DFT results

AgIrS2 (P-3m1) was studied in PET-OMAD-S (machine-learned potential), where its heat of formation equals -0.2 eV/atom.